According to LDA, an antiparallel bilayer of CdI2-type ZnBr2 on PtSe2 sliding from AbC AcB to AbC BaC stacking (sites lettered from the bottom, anions in capitals, strained to a common lattice) (remark: not checked against measurements) has an ideal interlayer shear strength for sliding from AbC BaC stacking of 295 MPa.
According to rev-vdW-DF2, CO on Mo(110) with 6.2 preadsorbed Br atoms per nm² (1.12 nm² cell) has a minimum adsorbate–surface C–Mo distance of 2.02 angstrom and a carbon–oxygen bond length in the adsorbate of 1.18 angstrom.
At the RPBE ΔSCF on r2SCAN+rVV10 geometries level, an Al atom (bonded to 3 Cl, and to 3 Cu of the surface) of intact adsorbed Al2Cl6 on clean (111) surface of copper (coverage 1.14 per nm²) (remark: not checked against measurements; partly dissociated, with a bond stretched by over 18%; at best metastable, as a reacted form is lower) shows a work-function-corrected Al 2p3/2 binding energy shift vs. Al with 4 bonded Cl neighbours in Al2Cl6 vapour (Φ of the adsorbate-free surface added) of -3.69 eV.
According to r2SCAN+rVV10 with HSE06 band edges, interstitial Cu in h-BN (P63/mmc) (remark: a lower state may be missing; such peaks were too low in GaN) has a PL peak position for radiative hole capture by the 0 charge state of 2.98 eV.
At the transition-state theory with Eckart tunneling on ωB97M-V//ωB97X-D3(BJ) level, the gas-phase proton-transfer reaction NbHCl4 + H2 → NbH2Cl3 + HCl (remark: this method missed its lab check on rates) shows a decadic logarithm of the fraction of reactive collisions in the infinite-pressure limit at 100 °C of -20.6, a decadic logarithm of the fraction of reactive collisions in the infinite-pressure limit at 200 °C of -16.9, a decadic logarithm of the fraction of reactive collisions in the infinite-pressure limit at 300 °C of -14.5 and a decadic logarithm of the fraction of reactive collisions in the infinite-pressure limit at 400 °C of -12.8.
At the rev-vdW-DF2 level, loss of one H atom from adsorbed CH3CH(CH2)CH3 to the surface, forming CH3C(CH2)CH3* and H*, on Al-terminated NiAl(100) (remark: this method missed its lab check; the barrier may be too low, as DFT didn't follow the whole path) shows an Ea from the adsorbed reactant of 0.74 eV.
According to ωB97M-V/SMD//B3LYP-D4, the first-order saddle point for HF2⁻-induced cleavage of the Ge-Si bond of GeH2(SiH3)-SiH3 (SiGe cluster), in water (1 further explicit water, etchant at 1 mol/L, direct path with no adduct; at this point: Si-F forms, Ge-F forms, Ge-Si breaks and H transfer) has a Ge(central)–Si(leaving) Wiberg index of 0.10, a central Ge atomic charge (IAO) of 0.66 e, a charge of the departing Si atom in the intrinsic atomic orbital basis of -0.01 e and a WBI(Ge–F, forming) of 0.52.
According to r2SCAN+rVV10//rev-vdW-DF2, the sublimation In2(CH2SiMe3)4(dmae)2(s) → In2(CH2SiMe3)4(dmae)2(g) (CH2SiMe3 has SMILES C[Si](C)(C)[CH2-]) (molecular crystal, space group C2/c, 2 formula units per primitive cell) (remark: the same calculation in rev-vdW-DF2 missed its lab check on differences between like compounds) has an energy of sublimation in the static-lattice approximation of 167.2 kJ mol⁻¹ and a sublimation enthalpy at 298 K from the static energy with a −2RT correction of 162.2 kJ mol⁻¹.
According to HSE06, In on Ga's site next to a vacancy of N in wurtzite GaN (P63mc) (charge +2, spin 1/2, about Cs symmetry, nucleus: N with 3 Ga at 1.92 to 1.95 Å and 1 In at 2.11 Å, 2.11 Å from the atom with the most spin) has an atomic p spin population ρp (PAW sphere) of 0.035 electrons.
According to r2SCAN+rVV10, antipolar orthorhombic (Pbca) HfO2 with Al on 6.25% of the cation sites and Ta on 6.25% of the cation sites (clamped to the polar phase's (001) plane at +2% biaxial strain, in its own lowest orientation, one quasi-random Hf28Al2Ta2O64 cell) (remark: not checked against measurements) has a total energy minus that of the monoclinic film of 81.5 meV per formula unit.
At the LAK on r2SCAN geometries level, a Ga atom (bonded to 4 O; 3.89 Å from the defect) at an O vacancy (charge +2; the missing O was bonded to 2 In and 1 Ga; nearest metals Ga at 2.1 Å, In at 2.2 Å, In at 2.3 Å, In at 3.1 Å and Zn at 3.4 Å) in amorphous In-Ga-Zn oxide (In:Ga:Zn = 3:1:1) (remark: such values missed their lab check; a learned potential made the glass) shows a ⁷¹Ga quadrupole coupling constant (C_Q) of -16.5 MHz.
At the rev-vdW-DF2 level, the reaction Co(tmeda)(C2H5)Cl* → Co(tmeda)(C2H4)Cl* + H* on Co(0001) (tmeda: tetramethylethylenediamine) (remark: the barrier may be far too high, as the path may not begin at the reactant's lowest pose; further bonds break past the saddle) shows a d(C–H) at the transition state for the bond being cleaved of 1.59 angstrom, a TS imaginary mode frequency with a frozen slab (absolute value) of 928 cm^-1, a Bader charge on the adsorbate in the transition state (net) of -0.17 e and a zero-point energy correction to the forward activation energy of -0.09 eV.